First-principles data

ordered La₂Co₂Al₀.₅Ga₀.₅ (space group C2, No. 5) (constrained to the La₄Ru₄AlGa lattice) was studied in HSE06, where its DOS within ~0.2 eV of EF equals 0.577 states/eV per atom.